{"formula": "α-cristobalite SiO₂(101) (4.9 single silanols/nm²)", "case": "ordered monolayer of the silanetriol C2H8O3Si (O-H* + R-Si(OH)3 → O-Si(OH)2R* + H2O, R = ethyl), 2.45 molecules per nm², 1 per cell", "xc": "optB88-vdW on rev-vdW-DF2 geometries", "remark": "not checked against measurements; the silanes aren't cross-linked", "energy change per molecule on reaction of the gas with the uncoated surface (negative if energy is released) [eV]": -1.10}
{"formula": "bare rutile SnO2(110)", "case": "ordered monolayer of the thiol C4H10S (R-SH → RS* + H*, R = butyl, H* on a surface anion), 3.11 molecules per nm², 2 per cell", "xc": "rev-vdW-DF2", "remark": "not checked against measurements; sensitive to the slab's thickness", "energy change per molecule on reaction of the gas with the uncoated surface (negative if energy is released) [eV]": -2.07, "areal reaction energy ΔE/A (uncoated surface and gas as reference, ΔE < 0 favorable) [eV/nm²]": -6.4}
{"formula": "clean TiN(100)", "case": "ordered monolayer of the thiol C11H24S (R-SH → RS* + ½ H2, R = undecyl), 3.2 molecules per nm², 2 per cell", "xc": "BEEF-vdW on rev-vdW-DF2 geometries", "remark": "not checked against measurements", "energy change per molecule on reaction of the gas with the uncoated surface (negative if energy is released) [eV]": -1.60, "bare-surface work function Φ0 [eV]": 3.14}
{"formula": "unmodified copper (100)", "case": "ordered monolayer of the phosphonic acid C12H27O3P (R-PO(OH)2 → RPO3H* + ½ H2, R = dodecyl), 3.94 molecules per nm², 1 per cell", "xc": "BEEF-vdW on rev-vdW-DF2 geometries", "remark": "not checked against measurements", "energy change per molecule on reaction of the gas with the uncoated surface (negative if energy is released) [eV]": -1.88, "bare-surface work function Φ0 [eV]": 4.77}
{"formula": "bare monoclinic WO₃(001) substrate", "case": "ordered monolayer of the phosphonic acid C12H11O3P (R-PO(OH)2 → RPO3H* + H*, R = biphenyl-4-yl, H* on a surface anion), 1.84 molecules per nm², 1 per cell", "xc": "rev-vdW-DF2", "remark": "not checked against measurements; protons moved, so the layer isn't quite the equation's product", "energy change per molecule on reaction of the gas with the uncoated surface (negative if energy is released) [eV]": -2.44, "areal reaction energy ΔE/A (uncoated surface and gas as reference, ΔE < 0 favorable) [eV/nm²]": -4.5}
{"formula": "bare α-Al2O3(0001)", "case": "ordered monolayer of the sulfonic acid C6H6O3S (R-SO3H → RSO3* + H*, R = phenyl, H* on a surface anion), 3.41 molecules per nm², 2 per cell", "xc": "rev-vdW-DF2", "remark": "not checked against measurements", "energy change per molecule on reaction of the gas with the uncoated surface (negative if energy is released) [eV]": -3.05, "areal reaction energy ΔE/A (uncoated surface and gas as reference, ΔE < 0 favorable) [eV/nm²]": -10.4}
{"formula": "bare Cu2O(111)", "case": "ordered monolayer of the thiol C10H5F17S (R-SH → RS* + H*, R = 1H,1H,2H,2H-perfluorodecyl, H* on a surface anion), 2.15 molecules per nm², 2 per cell", "xc": "BEEF-vdW on rev-vdW-DF2 geometries", "remark": "not checked against measurements; a non-stoichiometric surface may be more stable; includes a rearrangement of the surface", "energy change per molecule on reaction of the gas with the uncoated surface (negative if energy is released) [eV]": -2.40}
{"formula": "unmodified tungsten (110)", "case": "ordered monolayer of the carboxylic acid C19H38O2 (R-COOH → RCOO* + ½ H2, R = octadecyl), 3.54 molecules per nm², 1 per cell", "xc": "BEEF-vdW on rev-vdW-DF2 geometries", "remark": "not checked against measurements; a carboxylate has bent over, and binds through its carbon too", "energy change per molecule on reaction of the gas with the uncoated surface (negative if energy is released) [eV]": -2.87}
{"formula": "bare monoclinic HfO2(-111)", "case": "ordered monolayer of the phosphonic acid C11H26NO3P (R-PO(OH)2 → RPO3H* + H*, R = 11-aminoundecyl, H* on a surface anion), 4.58 molecules per nm², 2 per cell", "xc": "r2SCAN+rVV10 on rev-vdW-DF2 geometries", "remark": "not checked against measurements; a proton has passed between the heads, so the equation gives their average form", "energy change per molecule on reaction of the gas with the uncoated surface (negative if energy is released) [eV]": -3.87}
{"formula": "anatase-type TiO₂ with a clean exposed (101) plane", "case": "ordered monolayer of the amine C12H27N (R-NH2 → RNH2*, R = dodecyl), 2.58 molecules per nm², 1 per cell", "xc": "BEEF-vdW on rev-vdW-DF2 geometries", "remark": "not checked against measurements", "energy change per molecule on reaction of the gas with the uncoated surface (negative if energy is released) [eV]": -1.74}
{"formula": "unmodified molybdenum (110)", "case": "ordered monolayer of the phosphonic acid C10H6F17O3P (R-PO(OH)2 → RPO3* + H2, R = 1H,1H,2H,2H-perfluorodecyl), 2.86 molecules per nm², 1 per cell", "xc": "optB88-vdW on rev-vdW-DF2 geometries", "remark": "not checked against measurements", "energy change per molecule on reaction of the gas with the uncoated surface (negative if energy is released) [eV]": -4.48}
{"formula": "unmodified cobalt (0001)", "case": "ordered monolayer of the thiol C2H6S (R-SH → RS* + ½ H2, R = ethyl), 3.81 molecules per nm², 1 per cell", "xc": "BEEF-vdW on rev-vdW-DF2 geometries", "remark": "not checked against measurements", "energy change per molecule on reaction of the gas with the uncoated surface (negative if energy is released) [eV]": -1.28, "bare-surface work function Φ0 [eV]": 5.13}
{"formula": "bare monoclinic ZrO₂(1̄11) substrate", "case": "ordered monolayer of the carboxylic acid C7H6O2 (R-COOH → RCOO* + H*, R = phenyl, H* on a surface anion), 4.51 molecules per nm², 2 per cell", "xc": "optB88-vdW on rev-vdW-DF2 geometries", "remark": "not checked against measurements", "energy change per molecule on reaction of the gas with the uncoated surface (negative if energy is released) [eV]": -2.48}
{"formula": "bare wurtzite ZnO(10-10)", "case": "ordered monolayer of the phosphonic acid C8H19O3P (R-PO(OH)2 → RPO3H* + H*, R = octyl, H* on a surface anion), 2.39 molecules per nm², 2 per cell", "xc": "rev-vdW-DF2", "remark": "not checked against measurements; protons moved, so the layer isn't quite the equation's product", "energy change per molecule on reaction of the gas with the uncoated surface (negative if energy is released) [eV]": -3.74, "areal reaction energy ΔE/A (uncoated surface and gas as reference, ΔE < 0 favorable) [eV/nm²]": -8.9}
{"formula": "unmodified tantalum (110)", "case": "ordered monolayer of the thiol C12H26S (R-SH → RS* + ½ H2, R = dodecyl), 3.72 molecules per nm², 2 per cell", "xc": "r2SCAN+rVV10 on rev-vdW-DF2 geometries", "remark": "not checked against measurements", "energy change per molecule on reaction of the gas with the uncoated surface (negative if energy is released) [eV]": -4.05, "bare-surface work function Φ0 [eV]": 5.01}
{"formula": "bare Rh(111)", "case": "ordered monolayer of the thiol C4H10S (R-SH → RS* + ½ H2, R = butyl), 4.02 molecules per nm², 1 per cell", "xc": "rev-vdW-DF2", "remark": "not checked against measurements", "energy change per molecule on reaction of the gas with the uncoated surface (negative if energy is released) [eV]": -2.25, "areal reaction energy ΔE/A (uncoated surface and gas as reference, ΔE < 0 favorable) [eV/nm²]": -9.0, "bare-surface work function Φ0 [eV]": 5.46}
{"formula": "unmodified gold (111)", "case": "ordered monolayer of the phosphonic acid C10H6F17O3P (R-PO(OH)2 → RPO3H* + ½ H2, R = 1H,1H,2H,2H-perfluorodecyl), 3.43 molecules per nm², 1 per cell", "xc": "rev-vdW-DF2", "remark": "not checked against measurements; without the herringbone reconstruction", "energy change per molecule on reaction of the gas with the uncoated surface (negative if energy is released) [eV]": -1.04, "areal reaction energy ΔE/A (uncoated surface and gas as reference, ΔE < 0 favorable) [eV/nm²]": -3.6, "bare-surface work function Φ0 [eV]": 5.46}